SiO2 on (001) silicon under 1.5% in-plane biaxial compression, Si atom (bonded to 1 H at 1.52 Å and 4 O at 1.70 to 1.72 Å; bonded to the added H; 5.4 Å into the amorphous SiO2 from the interface) at interstitial H (charge -1; 5.1 Å into the amorphous SiO2 from the interface) in a stack; PBEsol ΔSCF on HSE06 geometries (remark: atoms' shifts narrowly missed their lab check; one small model of the interface; the frozen core made Si's shifts 12% too large in test molecules); Si 2p chemical shift relative to the same atom in the absence of the defect -2.10 eV; Si 2p binding-energy shift excluding final-state screening, vs. the same atom with no defect -1.80 eV; final-state relaxation contribution to the Si 2p BE shift vs. the same atom with no defect -0.30 eV